First-principles data

| Formula | Space group | Case | Functional | Remark | Result |
|---|---|---|---|---|---|
| CH3N(C)CHCH2N(CH2)CH2 adsorbed on the Al/Co-terminated CoAl(110) surface | - | - | rev-vdW-DF2 | - | Bader charge on the adsorbate (net) -1.61 e; work function shift on adsorption at 1 adsorbate per 0.91 nm² -1.38 eV; highest harmonic vibrational frequency of the adsorbate 3031 cm-1 |
| SiH2I adsorbed on the Ni/Si-terminated NiSi(111) surface | - | - | rev-vdW-DF2 | this method missed its lab check | formation energy taking SiH4(g), HI(g) and H2(g) as reference states -1.83 eV |
| free pair of neutral oxygen and krypton atoms | - | lowest-lying state found, measured from the free-atom dissociation limit | scalar-relativistic ωB97M-V | not checked against measurements | interaction energy ΔE_int at 0.15 Å 9611.9 eV; interaction energy ΔE_int at 0.2 Å 5568.9 eV; interaction energy ΔE_int at 0.25 Å 3594.7 eV; interaction energy ΔE_int at 0.3 Å 2384.2 eV; interaction energy ΔE_int at 0.35 Å 1625.6 eV; interaction energy ΔE_int at 0.4 Å 1142.3 eV |
| non-crystalline Ga2O3 | - | Ga atom (neighbours O at 1.81, 1.83, 1.84 and 2.02 Å; nearest metal Ga at 2.88 Å; 4.67 Å from the defect) at an O vacancy holding one H (charge 0; as H on metal; the missing O was bonded to 3 Ga; nearest metals Ga at 1.8 Å, Ga at 2.0 Å, Ga at 2.6 Å, Ga at 2.7 Å and Ga at 3.0 Å) | LAK on r²SCAN geometries | a learned potential made the glass; it may ionize in a larger cell; this form is never the stable one in HSE06 | s-orbital spin population in the atom's PAW sphere 0.008 electrons; np↑ − np↓ within the atomic PAW sphere 0.006 electrons; d-orbital spin population in the atom's PAW sphere 0.004 electrons |
| H-passivated Si(100)-(2×1), each dimer atom bonded to one H | - | reaction Si-H* + MoOCl4 → Si-MoOCl3* + HCl (ligand exchange on a hydrogen-ended surface), 1.18 nm² surface cell | RPBE//r²SCAN+rVV10 | not checked against measurements | reaction energy after desorption of the gaseous product, relative to the separated reactants 0.85 eV; reaction energy for the lowest-energy site found, between separated reactants and separated products 0.64 eV; reaction energy from separated reactants to adsorbed products, before desorption 1.28 eV; energy cost of desorbing the gaseous product from the surface -0.43 eV |
| cubic Cu | Fm-3m | Mg-Cl complex formed by replacing two Cu atoms with one Mg and one Cl, separated by 3.57 Å, their lattice sites by 3.57 Å, 4 host atoms adjacent to both, 108-site supercell | DFT-r2SCAN | - | d_min(Cl-Cu) 2.61 Å; off-center displacement of Cl 0.03 Å |
| substitutional Cl on the O site in amorphous In-Zn-O (In:Zn = 5:1) | - | O site originally coordinated by three In atoms at 2.04, 2.07 and 2.11 Å | DFT-HSE06 | a learned potential made the glass; not checked against measurements; one site in one model | reaction energy for filling the oxygen vacancy with ½Cl2 (charge state 0 → +1, Fermi level at the CBM, negative if favorable) -1.91 eV; reaction energy for filling the oxygen vacancy with ½Cl2 (charge state +2 → +1, Fermi level at the CBM, negative if favorable) -1.73 eV |
| Si2N2O on Si(001) | - | model's 100 Si atoms bonded to four Si in the Si in a stack | PBEsol on HSE06 geometries | atoms' shifts narrowly missed their lab check; one small model of the interface; the frozen core made Si's shifts 12% too large in test molecules | average Si 2p binding-energy shift in the initial-state approximation, referenced to the mean of the interior Si atoms -0.03 eV; lowest initial-state shift ΔEB of the Si 2p level relative to its mean in the interior of the silicon -0.46 eV; highest initial-state silicon 2p binding energy minus the corresponding mean inside the Si 0.37 eV |
| corundum (Al2O3) | - | carbon-carbon pair (C(O)–C(O)), charge state -2 | DFT-r2SCAN | such values missed their lab check, which had only other elements | initial-state Al 2p core-level binding energy shift relative to the pristine crystal for an atom 3.1 Å from the defect center -0.66 eV |
| gaseous RhF2(NH2)⁺ | - | quartet, cation of: amidodifluororhodium | ωB97M-V//ωB97X-D3(BJ) | the doublet is spin-contaminated, so the true gap may differ much; a ground state's spin is unsure | doublet-state electronic energy with respect to the quartet state 0.11 eV |
| Hf0.5Zr0.5O2 with the monoclinic P21/c structure and 6.25% cationic substitution by Ce | - | on a (111) polar-phase template at +3% epitaxial strain, in its own energetically favored orientation, one Hf15Zr15Ce2O64 quasirandom configuration | DFT-r2SCAN | not checked against measurements | film energy relative to the polar orthorhombic phase (Pca2_1) film -44.1 meV per formula unit |
| reactant-side complex (gas-phase protolysis, Al(CH3)2Cl + N2H4 → Al(NH2NH)(CH3)2 + HCl) | - | in the singlet electronic state | ωB97X-D3(BJ) | - | Al–Cl distance (bond broken in the reaction) 2.17 Å; Al-Cl Mayer bond order (bond broken by the reaction) 0.98; H–N distance (bond broken in the reaction) 1.02 Å; H-N Mayer bond order (bond broken by the reaction) 0.98; Al–N distance (bond formed in the reaction) 2.06 Å; Al–N Mayer BO (bond made in the reaction) 0.55 |